Compound  Case  Functional  Electron affinity [eV]
β-Ge₃N₄ (0001)  t_film = 7.7 Å  GGA-PBE  5.06